Computed values

r2SCAN+rVV10 gives the (100) facet of titanium niobium sulfide TiNb₃S₆ (Pmma) a work function of 3.17 eV.
r²SCAN predicts that the neutral point defect v_O in TiNaSi₂O₆ pyroxene (C2/c) (O-rich) has a formation energy of 5.88 eV.
r2SCAN+rVV10 gives HgSb2O6 (P-31m) a shear modulus of 37 GPa and a Young's modulus of 101 GPa.
r²SCAN predicts that the lead hafnium nitride Pb₄Hf₉N₆ (R3̄m) has a volume of 16.4 Å³ per atom.
r²SCAN gives the titanium silver carbide Ti₄Ag₄C₃ (R3̄m) a bulk modulus of 140 GPa.
r²SCAN predicts that triiron aluminide (P4/mmm) has a density of 6.61 g/cm³, an energy above competing phases of 49 meV/atom, a cohesive energy of 4.54 eV/atom and a states at Fermi level of 0.46 per eV per atom. When Fe3Al (Fm-3m) is measured, the density is 6.72 g/cm³.
r²SCAN predicts that zinc-blende manganese sulfide has a shear modulus of 18 GPa and a Young's modulus of 49 GPa.
r²SCAN predicts that CaMgTe2 (R-3m) has an electronic permittivity by r2SCAN of 6.60.
r2SCAN+rVV10 predicts that the barium indium nitride Ba₂InN (Cmcm) has a net magnetic moment of 0.00 μB per atom.
r²SCAN predicts that KSc30Se45 (C2/m) has a shear modulus of 13 GPa and a Young's modulus of 31 GPa.
r2SCAN+rVV10 predicts that LiTmHfSe4 (P4122) has a density of 6.34 g/cm³ and an energy above competing phases of 15 meV/atom.
r²SCAN gives the (112) surface of LaNiGa3 (I4mm) (remark: on the Ni side of (112), O next to La, H to La and Ni) a barrier to splitting adsorbed H2O in r2SCAN of 0.51 eV and a transition-state energy for splitting H2O in r2SCAN of -0.24 eV.